DFT results

| Formula | Space group | Functional | Energy relative to the P4/mnc phase [meV per atom] |
|---|---|---|---|
| monoclinic K2GeBr6 | P21/c | DFT-r2SCAN | -1.62 |